C12H12N2O3 in P-1, triclinic by r2SCAN+rVV10 => elastic constant (C45) -0.3 GPa, elastic constant (C46) 0.9 GPa, elastic constant (C56) 0.5 GPa
Sc5TaN6 in C2/m, monoclinic by r²SCAN => elastic constant (C44) 183 GPa, elastic constant (C55) 183 GPa, elastic constant (C66) 182 GPa, elastic constant (C15) -1.5 GPa, elastic constant (C25) 2.9 GPa, elastic constant (C35) -0.3 GPa